{"formula": "interstitial O at the asymmetric 48.9° grain boundary (1 -4 0)/(-10 -2 7) (Σ51) in bcc Mo", "case": "site ranked 115 of 121 from the most stable by a learned potential, 0.81 solute atoms per nm²", "xc": "PBEsol", "remark": "not checked against measurements", "segregation energy relative to the most stable bulk Mo site (negative = bound) [eV]": -0.50}